Simulation summary

At the rSCAN level, Hf1 O4 Ti1(010) in P21212, no. 18 (t_film = 10.1 Å) shows an E_vac − E_CBM of 3.94 eV.